Calculated properties

InP (indium phosphide), Li on the In site, charge -2, atom: P with 1 Li at 2.43 Å and 3 In at 2.52 Å, 2.4 Å from the defect by PBEsol ΔSCF on r2SCAN geometries (remark: such values missed their lab check, which had only other elements; one k-point can split like atoms by about 0.3 eV) → ΔEB(P 2p) relative to the perfect crystal -0.95 eV
GaP (gallium phosphide), defect pair of O on the P site and a H interstitial defect, charge +2, atom: P with 4 Ga at 2.31 to 2.42 Å, 2.8 Å from the defect by PBEsol ΔSCF on r2SCAN geometries (remark: such values missed their lab check, which had only other elements; one k-point can split like atoms by about 0.3 eV) → ΔEB(P 2p) relative to the perfect crystal 0.73 eV